Simulation summary

Crystal; System; Functional; net atomic charge of Sb from Bader analysis [e]; Sb magnetic moment (Hirshfeld) [μ_B]; net spin moment [μ_B]; Nearest-neighbour Sb–O distance [Å]
isolated Sb atom on suspended single-layer h-BN with a V_B defect whose 3 nearest-neighbour atoms are replaced by O; adsorbed state, relaxed; r2SCAN+rVV10; 0.03; 2.84; 3; 3.62